DFT results

According to GGA-PBE, barium titanium niobium oxide (Ba2TiNbO6) (#225) has a ΔEf of -2.94 eV atom⁻¹.

At the DFT-LDA level, potassium rubidium tin oxide (KRbSn2O3) (#166) shows an electron effective mass of 0.23 mₑ.

According to GGA-PBEsol, the S-Al2CuMg(0 0 1) surface (3.5 Å slab) has a work function of 4.11 eV.

According to GGA-PBEsol, a (0 1 0)-oriented surface of cadmium tin oxide (Cd2SnO4) (#55) (14.9 Å slab) has an ionisation energy of 5.94 eV.

According to optB86b-vdW, Pb5Se4Te (#12) (remark: doubtful: it includes the strain energy of another functional's geometry) has a ΔEf of -0.54 eV atom⁻¹.

According to GGA-PBEsol, neutral Nb on the Ti site (next to 12 Co, 2 Nb and 2 Ti) in Ti2NbCo8Al intermetallic (#25) (24 atoms per supercell) has an average outward relaxation of the first-neighbor shell around the defect of 0.009 angstrom and a largest displacement of a host atom of 0.022 angstrom.

At the GGA-PBEsol level, the (11-20) surface of Ti2OS2 (P-6m2) (5.0 Å film) shows an E_surf of 0.98 J/m^2.

According to r²SCAN, In2Ga4As5P (Cm) has a density ρ of 5.245 g cm⁻³, an average nearest-neighbor distance ⟨dNN⟩ of 2.456 angstrom, an a-axis lattice constant of 21.21 angstrom, a lattice constant b of 4.075 angstrom, a c lattice constant of 7.098 angstrom and a ∠(a, c) of the conventional cell of 109.3 deg.

When CsI (Pm-3m) is measured, the electron affinity is 0.1 eV. At the r²SCAN level, a (0 0 1)-oriented surface of cesium iodide (CsI) (#225) (15.3 Å slab) shows an electron affinity χ of 1.09 eV.

At the PBE+D3(BJ) level, a substitutional Se impurity at the O site in hafnium oxide (HfO2) (#164) (1 out of 18) shows an a-axis lattice constant of 3.252 angstrom, a c lattice constant of 5.119 angstrom, an average distance from the impurity site to the 3 nearest atoms of 2.652 angstrom and a relative change in volume per atom of 12.14 %.

According to LAK, HgCsSbSe3 (#36) (remark: doubtful: it includes the strain energy of another functional's geometry) has a ΔEf of -0.44 eV atom⁻¹.

According to PET-MAD-S 1.6 (machine-learned potential), Al2CS (#160) (remark: without LO-TO splitting) has a highest Γ-point phonon frequency of 617 cm-1.

At the PW91 level, Rb2ClBr (#123) shows a calculated VBM–CBM gap of 4.05 eV.

When undoped Al2O3 (θ, C2/m) is measured, the band gap is 7.4 eV. According to mBJ, F substituting for O (site 2 of 3) in theta-Al2O3 (C2/m) (8.33% F) has a calculated largest energy gap near the Fermi level of 3.126 eV and a calculated occupied-unoccupied gap of 2.429 eV.

In experiments on bulk SiO2 (quartz, P3121), the band gap is 9.0 eV (approximate). According to HSEsol, the alpha-quartz SiO2(0001) surface (#152) (10.9 Å slab) has a calculated VBM–CBM gap of 5.34 eV.

At the r²SCAN level, yttrium aluminum nitride (YAl2N3) (#164) shows a calculated minimum direct band gap of 1.937 eV.